Computed values

When one Sc atom on a free-standing 1H-MoTe₂ sheet with an O impurity on one Te site of the upper surface (in its adsorbed configuration, reached from the upper face) is calculated with r2SCAN+rVV10, the Bader effective charge of Sc, positive for electron loss is 1.56 e, the Hirshfeld spin population of Sc, N↑ − N↓ is 0.14 μ_B, the N↑ − N↓ is 1 μ_B, the nearest-neighbor Sc–O distance is 1.93 Å, the nearest-neighbor Sc–Mo distance is 2.72 Å and the nearest-neighbor Sc–Te distance is 2.77 Å.
We ran DFT-r2SCAN on a Sc substitutional on Hf neighboring a H interstitial defect (Sc_Hf–Hᵢ) in ordered Hf₀.₅Zr₀.₅O₂ (Pc) (polar orthorhombic phase, Hf and Zr in alternate (001) planes, charge 0, atom: Sc with 7 O at 2.10 to 2.27 Å and 1 H at 2.37 Å, part of the defect) and found that its ground-state q_Bader(Sc) is 2.11 e.
We ran DFT-r2SCAN on S on O's site next to Sc on Hf's site in monoclinic HfO2 (P21/c) (charge -1, on the O site with 3 Hf at 2.04 to 2.14 Å, atom: Sc with 6 O at 2.04 to 2.58 Å and 1 S at 2.35 Å, part of the defect) and found that its ground-state q_Bader(Sc) is 2.03 e.
We ran DFT-r2SCAN on a Sc substitutional on Ti (Sc_Ti) in TiSi₂ (titanium disilicide) (Fddd) and found that its QTAIM atomic charge q(Sc) is 1.38 e, its Sc magnetic moment is 0 μ_B, its relaxation volume is 7.0 Å^3, its shortest Sc-Si interatomic distance is 2.60 Å and its shortest Sc-Ti interatomic distance is 3.20 Å.
We ran DFT-r2SCAN on Sc diffusion by exchange with a vacancy in Ta (tantalum) (Im3̄m) (substitutional on the Ta site, paired with V_Ta) and found that its net Bader charge of the Sc atom in the transition state is 1.37 e, its local magnetic moment on Sc in the transition state is 0 μ_B, its transition-state relaxation volume is -3.8 Å^3 and its minimum Sc-Ta distance at the transition state is 2.88 Å.